First-principles data

InAl2As3 (Pmn2_1) by r2SCAN → volume 24.6 Å³/atom
BaPdS2, (110)-oriented film, about 11 Å thick, with Sr for the outermost Ba by HSE06 → calculated direct gap Eg,dir 1.615 eV
IrPtGe2 (P2_1/m) by HSE06 → near-Fermi-level density of states (DOS, window half-width ≈ 0.2 eV) 0.121 states/eV per atom
LuO2 (C2/m), calcium at the lutetium position (Ca(Lu)), 1 in 8 by r²SCAN+rVV10 → energy of substitution 3.80 eV